{"compound": "ReW₂MoTe₈", "space_group": "Pm", "method": "PBE+D3(BJ)", "remark": "doubtful: the cell and its end members may not have kept one structure", "mixing energy relative to W₃MoTe₈ and Re₃MoTe₈ in the Pm structure [meV atom⁻¹]": -1.135}